DFT results

* Ba3ZrTi2O9 in P-3m1, neutral F interstitial, 30-atom cell, from the pure elements: PBEsol formation energy 1.9 eV
* Cu₂GeS₃ in Imm2, Ag_Ge, 1 in every 5 substituted: r2SCAN lattice constant a 3.729 Å, lattice constant b 11.13 Å, lattice constant c 5.330 Å, mean distance from the doped site to its 4 nearest neighbours 2.466 Å, change in volume per atom 0.713 %